Q: What does r²SCAN+rVV10 give for AlMe2Cl adsorbed on a free monolayer of MoS2 (intact molecule, surface coverage 0.72 nm^-2)?
A: The shortest Al-S bond length between adsorbate and surface is 2.73 angstrom, the maximum change in Al–Cl bond length upon adsorption is 0.027 angstrom and the maximum change in Al–C bond length upon adsorption is 0.010 angstrom.